Calculated properties

At the HSE06+SOC level, Au2S2Sb [C2/m] shows a thermopower S (undoped, T = 600 K) of -690 uV/K and a thermopower S (undoped, T = 900 K) of -502 uV/K.
According to DFT-r2SCAN, Bi2Ni4Sb2Zr3 [I-42m] (temperature: 600 K) has a κ_lat of 3.1 W/(m·K), a lattice thermal conductivity κ_l in the absence of isotopic disorder of 3.1 W/(m·K), a κ_lat (grain size 100 nm) of 2.1 W/(m·K), a lattice contribution to the thermal diffusivity of 1.6 mm²/s, a C_V/V of 1.96 MJ/(m³ K) and an anharmonic linewidth/frequency (heat-capacity-weighted, %) of 1.6.
According to HSE06+SOC, holes in magnesium germanium phosphide [P-4m2] has an absolute Seebeck coefficient S(T = 600 K) at doping level N = 1e+18 cm⁻³ of 724 uV/K, an absolute Seebeck coefficient S(T = 600 K) at doping level N = 1e+19 cm⁻³ of 526 uV/K, an absolute Seebeck coefficient S(T = 600 K) at doping level N = 1e+20 cm⁻³ of 330 uV/K and an absolute Seebeck coefficient S(T = 600 K) at doping level N = 1e+21 cm⁻³ of 151 uV/K.
At the r2SCAN+SOC level, BiCuS4Zr [Imma] (remark: The undoped crystal's own electrons and holes change the coefficient by 10 μV/K or more up to 10¹⁹ per cm³ at 600 K and up to 10²⁰ at 900 K, and the second set's often at heavier doping and lower temperature too. Those values, of which some even have their sign reversed, hang on the gap, and on giving electrons and holes the same relaxation time. r2SCAN usually makes a gap too narrow. HSE06 gives these bands a gap of 0.87 eV) shows a n_i(300 K) of 5.8e+15 per cm³, a n_i(600 K) of 9.3e+17 per cm³ and a n_i(900 K) of 8.2e+18 per cm³.